Simulation summary

Within PBEsol, N diffusion along the Cu(111)/Ti(0001) coincidence interface (4:3 surface unit cells, twist angle 30°, in-plane strain in Ti of -0.6% and -0.6%) (remark: the same calculation in r2SCAN missed its lab check; an idealized interface; the defect probably lies lower away from the interface) is found to have an energy penalty for interstitial occupancy by N relative to its most stable state there of 0.00 eV.